Calculated properties

Formula & Symmetry & Case & Method & Remark & Result \\
\hline
AuPd4Fe & Pmmm & udud magnetic order & mBEEF & - & magnetization M 0.00 μB per atom \\
Al2Ru3Mn & P4/mmm & - & r²SCAN & not the ground state & formation energy per atom -0.54 eV/atom \\
CdLi2Si & F-43m & constrained to the Li2ZnSi lattice & mTASK & - & computed energy gap 1.12 eV \\
ZnYGaSe2Te2 & C2 & - & TASK & - & computed direct gap E_g,dir 2.102 eV \\
VCuO3 & Im-3 & -1% (001) biaxial strain & PBEsol & - & atomic volume 9.2 Å^3/atom \\
ordered ScAs0.5Sb0.5 & R-3m & - & LDA & - & density of electronic states g(E) within roughly 0.2 eV on either side of the Fermi level 0.196 states/eV per atom; average Fermi velocity 6.356 10⁵ m/s \\
K2Li2HfTe4 & C2/m & - & AM05 & doubtful & effective mass of electrons 0.30 m₀ \\
Pb3AsClBr2 & P4/mmm & - & PET-OMat-S (machine-learned potential) & - & elastic constant C44 7.55 GPa; Hill-averaged Poisson ratio 0.327; speed of sound (longitudinal, polycrystalline) 2.847 km s⁻¹; transverse elastic wave velocity in the polycrystal 1.442 km s⁻¹; Debye temperature from elastic constants 149.0 K \\